DFT results

formula; symmetry; theory; remark; mixing enthalpy (reference states: Ag and Al, both in space group Fm3̄m) [meV atom⁻¹]
Ag3 Al1; Pm3̄m; GGA-PBE; doubtful; -46.84